{"compound": "monoclinic GaInO3 (001) surface", "system": "11.8 Å film", "method": "DFT (PBEsol)", "specific surface energy [J/m^2]": 1.4}
{"compound": "Ni2ThP2 (100) surface", "space_group": "P4/nmm", "system": "6.1 Å film", "method": "DFT (PBEsol)", "specific surface energy [J/m^2]": 1.5}
{"compound": "CdSnTe2", "space_group": "R-3m", "system": "(11-20) surface, 8.9 Å film", "method": "PET-OMAD-S (machine-learned potential)", "specific surface energy [J/m^2]": 0.3}
{"compound": "MgLi2 (100) surface", "space_group": "Cmcm", "system": "7.3 Å film", "method": "MEAM (force field)", "specific surface energy [J/m^2]": 0.5}
{"compound": "thorium diantimonide (ThSb2)", "space_group": "P4/nmm", "system": "(100) facet, 6.5 Å film", "method": "r2SCAN+rVV10", "remark": "doubtful: it includes the strain energy of another functional's geometry", "specific surface energy [J/m^2]": 1.3}
{"compound": "rock-salt yttrium mononitride (001) surface", "system": "12.1 Å film", "method": "RPBE", "remark": "doubtful: it includes the strain energy of another functional's geometry", "specific surface energy [J/m^2]": 0.8}
{"compound": "δ-hafnium mononitride (001) surface", "system": "4.5 Å film", "method": "DFT (PBEsol)", "remark": "doubtful: it includes the strain energy of another functional's geometry", "specific surface energy [J/m^2]": 1.8}
{"compound": "MoHfP2 (010) surface", "space_group": "Imm2", "system": "6.8 Å film", "method": "DFT (PBE)", "specific surface energy [J/m^2]": 2.0}
{"compound": "barium yttrium niobate (Ba2YNbO6)", "space_group": "Fm-3m", "system": "(110) facet, 6.0 Å film", "method": "MACE-MPA-0 (machine-learned potential)", "specific surface energy [J/m^2]": 1.2}
{"compound": "PtHfSi (010) surface", "space_group": "Pnma", "system": "7.7 Å film", "method": "LAK", "remark": "doubtful: it includes the strain energy of another functional's geometry", "specific surface energy [J/m^2]": 2.2}
{"compound": "SnGeSeTe", "space_group": "R3m", "system": "(010) surface, 4.2 Å film", "method": "optB88-vdW", "remark": "doubtful: it includes the strain energy of another functional's geometry", "specific surface energy [J/m^2]": 0.3}
{"compound": "Mo2WSi6 (001) surface", "space_group": "C222", "system": "6.6 Å film", "method": "DFT (PBEsol)", "specific surface energy [J/m^2]": 2.3}